PBEsol gives Mo3Rh5 in Amm2 an atomic volume of 14.0 Å^3/atom.
PBEsol gives monoclinic Ba<sub>3</sub>SrHf<sub>2</sub>S<sub>8</sub> in C2, no. 5 a low-frequency dielectric constant of 10.2.
r²SCAN gives Y6InGa2P3 in C2/m a bulk modulus of 67 GPa.
GLLB-SC gives orthorhombic HfSnO<sub>4</sub> in Cmmm, no. 65 (-0.5% isotropic strain within the (001) plane) a theoretical bandgap energy of 4.97 eV.
r2SCAN+D3(BJ) predicts that Li3PSe4 in I-42m (remark: without LO-TO splitting) has a highest Γ-point phonon frequency of 438 cm^-1.
HSE06 predicts that tetragonal AgAlO<sub>2</sub> in I-42d, no. 122 has a theoretical minimum vertical band gap of 2.646 eV.
DD-r2SCANH gives rhombohedral Mg<sub>3</sub>Zn<sub>2</sub>O<sub>5</sub> in R-3m, no. 166 a theoretical minimum vertical band gap of 6.265 eV.
GFN1-xTB (tight binding) predicts that SbGa4As5 in R3m has an atomic volume of 25.1 Å^3/atom.
r2SCAN+rVV10 predicts that monoclinic Pt<sub>3</sub>TeSOSe<sub>3</sub> in Cm, no. 8 has a theoretical density of 9.121 g cm⁻³, an average distance from each atom to its closest neighbor of 2.373 Å, a lattice constant a of 12.36 Å, a b-axis lattice constant of 3.662 Å, a lattice parameter c of 8.123 Å and an angle β between the conventional lattice vectors a and c of 98.82 degrees.
PET-OMAD-S (machine-learned potential) gives hexagonal NaIrS<sub>2</sub> in P6<sub>3</sub>/mmc, no. 194 an atomic volume of 17.7 Å^3/atom.
PBEsol gives tetragonal TiZrAg in I4mm, no. 107 a Θ<sub>D</sub> (elastic) of 313.3 K.
r²SCAN gives tetragonal Rb<sub>2</sub>HfBrI<sub>5</sub> in I4mm, no. 107 (remark: doubtful) a conduction-band effective mass of 1.13 mₑ.
r²SCAN gives orthorhombic Cu<sub>3</sub>TaS<sub>2</sub>Te<sub>2</sub> in Cmm2, no. 35 an atomic volume of 23.5 Å^3/atom.
HSE06 gives Rh3PtGa2 in P-3m1 (on the lattice of Rh3NiGa2) a density of states within about 0.2 eV of the Fermi energy of 0.342 states/eV per atom.
WC predicts that rhombohedral GeC in R-3m, no. 166 ((10-10) in-plane biaxial strain of +3%, no out-of-plane cell relaxation) has an E(ε) − E(0) of 26.17 meV/atom and an avg. in-plane stress (+ = tension) of 11.22 GPa.
PBEsol predicts that Cr3Si-type Nb<sub>3</sub>Pt has a bulk modulus of 225 GPa.
r2SCAN+D4 predicts that tetragonal LiCd<sub>2</sub>AlSe<sub>4</sub> in I-4, no. 82 (under 2 GPa pressure) has a relative permittivity ε<sub>r</sub> (electronic contribution, averaged over directions) of 5.445, a mean long-wavelength refractive index of 2.333 and an extraordinary minus ordinary refractive index of -0.036.
PET-OMat-S (machine-learned potential) gives hexagonal Zr<sub>4</sub>SiC<sub>2</sub>S in P-6m2, no. 187 a C44 of 110.8 GPa, a Poisson's ratio (Voigt–Reuss–Hill average) of 0.247, a v<sub>L</sub> (polycrystal) of 6.838 km/s, a polycrystalline shear wave velocity of 3.962 km/s and a Θ<sub>D</sub> (elastic) of 520.4 K.
HSE06 predicts that rhombohedral CdZnTe<sub>2</sub> in R3m, no. 160 (remark: doubtful: it includes the strain energy of another functional's geometry) has an enthalpy of formation of -0.58 eV per atom.
HSE06+D3(BJ) gives trigonal Sn<sub>3</sub>S<sub>2</sub>Se<sub>2</sub>Te<sub>2</sub> in P3m1, no. 156 a density of states within about 0.2 eV of the Fermi energy of 0.108 states/eV per atom.
HSE06 predicts that CMn₂ in P-3m1 has a theoretical bandgap energy of 0.00 eV.
r2SCAN+rVV10 predicts that CoMn3B2 in Fmm2 (on the lattice of PdMn3B2) has a density of states within about 0.2 eV of the Fermi energy of 0.474 states/eV per atom, a spin polarisation near the Fermi level of -31.12 % and a highest spin magnetic moment among all atomic sites of 3.258 μ_B.
r²SCAN predicts that NaAu3TiS4 in P-43m has an extraordinary minus ordinary refractive index of 0.000.
PET-OMAD-S (machine-learned potential) gives tetragonal Li<sub>6</sub>SbAs in P4/nmm, no. 129 (2:2 superlattice) an atomic volume of 15.6 Å^3/atom.